Simulation summary

| Crystal | Space group | Case | Theory | (0001) out-of-plane strain [%] |
|---|---|---|---|---|
| Fe2In3 | P-3m1 | -1% biaxial strain in the (0001) plane | DFT-PBEsol | 0.419 |
| SnPt2SSe5 | P3m1 | -2.4% biaxial strain parallel to (0001) | HSE06+D3 | 4.223 |
| SnGe3Si10 | R3m | +1% biaxial strain parallel to (0001) | DFT-r2SCAN | -0.388 |
| Hf2SnS5Se | P3m1 | -3% biaxial strain parallel to (0001) | HSE06+D3 | 1.285 |